Within r2SCAN meta-GGA, S replacing O (S_O) (site 2 of 2) in LiLa2AuO2Te2 (P-4m2) (1-in-8 replacement) is found to have an a-axis length of 4.304 Å, a c-axis length of 9.694 Å, a mean dopant-site bond length (CN = 4) of 2.673 Å and a ΔV/V (per-atom volumes) of 3.110 %.

The (100) surface plane of Ta4WC5 (C2/m) (18.0 Å thick film) was studied in MACE-MPA-0 (machine-learned potential), where its γ_surf equals 2.85 J/m2.

The (11-20) surface plane of SrCrF6 (R-3m) (3.6 Å thick film) was studied in MACE-MPA-0 (machine-learned potential), where its γ_surf equals 0.21 J/m2.

A sheet of ZrTi3Se8 (R-3m) (2 layers) was studied in rVV10, where its energy of cleavage equals 0.39 J/m2.

Within mTASK, the neutral N self-interstitial (N_i) in Al6NAsSb4 (C2) (supercell size: 36 atoms) is found to have a theoretical largest gap near E_F of 0.579 eV and a theoretical electronic gap between occupied and empty levels of 0.000 eV.

In3GaSb4 (Pmm2) was studied in HSE06 hybrid DFT, where its theoretical largest gap near E_F equals 0.395 eV and its theoretical electronic gap between occupied and empty levels equals 0.395 eV.

Within r2SCAN meta-GGA, a neutral Ar interstitial in MgZnGa (C2/m) (24-atom cell, from the pure elements) is found to have a formation energy of 4.26 eV.

Within HSE06 hybrid DFT, TaMoRh8 (Cmmm) is found to have a heat of formation of -0.20 eV atom⁻¹.